{"formula": "Ta3Ag", "sg": "Cmmm", "xc": "r²SCAN", "permittivity at 633 nm (ε1)": -12, "permittivity at 633 nm (ε2)": 20}
{"formula": "Ti4MoC5", "sg": "R-3m", "xc": "r²SCAN", "permittivity at 633 nm (ε1)": 8.6, "permittivity at 633 nm (ε2)": 14}
{"formula": "Ho2Au2Sn", "sg": "P4_2/mnm", "xc": "r²SCAN", "permittivity at 633 nm (ε1)": 0.88, "permittivity at 633 nm (ε2)": 23}
{"formula": "Zr6O2N", "sg": "Pnnm", "xc": "r²SCAN", "permittivity at 633 nm (ε1)": 4.6, "permittivity at 633 nm (ε2)": 18}
{"formula": "Ca2RhAu", "sg": "P4/mmm", "xc": "r²SCAN", "permittivity at 633 nm (ε1)": -11, "permittivity at 633 nm (ε2)": 11}
{"formula": "Sr2CuAg4Al5", "sg": "Amm2", "xc": "r²SCAN", "permittivity at 633 nm (ε1)": -3.7, "permittivity at 633 nm (ε2)": 25}
{"formula": "BaFe2P2", "sg": "I4/mmm", "xc": "r²SCAN", "permittivity at 633 nm (ε1)": 8.5, "permittivity at 633 nm (ε2)": 18}
{"formula": "Ba2IrPdIn4", "sg": "Amm2", "xc": "r²SCAN", "permittivity at 633 nm (ε1)": -3.5, "permittivity at 633 nm (ε2)": 14}